Computed values

GGA-PBEsol gives Ti8SiC3 [R-3m] a cell volume per atom of 14 Å^3/atom.
CHGNet 0.3.0 (machine-learned potential) predicts that CuBSSe [Cc] (under 8 GPa pressure) has a cell volume per atom of 14 Å^3/atom.